Computed values

low quartz (silicon(IV) oxide), substitutional phosphorus impurity at the oxygen site (P_O), charge +1, spin 1, about C1 symmetry, nucleus: O with 2 Si at 1.62 to 1.63 Å, 2.87 Å from the atom with the most spin | HSE06 (remark: the ground state is unsure) | smallest-magnitude principal value of the ¹⁷O hyperfine tensor: -12.8 MHz | ¹⁷O HFC principal value Aii (second largest in magnitude): -12.9 MHz | ¹⁷O A-tensor eigenvalue of largest magnitude: -24.9 MHz | core contribution to the ¹⁷O Fermi contact term: 2.86 MHz
o-hafnium dioxide (space group Pca2_1, no. 29), vacancy-nitrogen pair (V_O–N_O), charge 0, spin 1/2, on the O site with 3 Hf at a mean 2.10 Å and the O site with 4 Hf at a mean 2.18 Å, about C1 symmetry, nucleus: O with 3 Hf at 2.06 to 2.15 Å, 2.1 Å from the atom with the most spin | HSE06 (remark: the electron may be partly the host's own) | smallest-magnitude principal value of the ¹⁷O hyperfine tensor: -8.08 MHz | ¹⁷O HFC principal value Aii (second largest in magnitude): -8.38 MHz | ¹⁷O A-tensor eigenvalue of largest magnitude: -17.7 MHz | core contribution to the ¹⁷O Fermi contact term: 2.24 MHz